{"compound": "Hf₀.₅Zr₀.₅O₂ + 12.5 at.% Y (cation basis), orthorhombic Pbca, antipolar, with 3.12% of O sites empty to balance the dopant charge", "system": "on a (111) polar-phase template at +2% epitaxial strain, in its own energetically favored orientation, one Hf₁₄Zr₁₄Y₄O₆₂ quasirandom configuration", "method": "r²SCAN+rVV10", "effective coordination number of Y": 6.7, "mean bond length of Y [Å]": 2.296, "effective coordination number of Hf": 6.6, "mean bond length of Hf [Å]": 2.135, "effective coordination number of Zr": 6.5, "mean bond length of Zr [Å]": 2.151}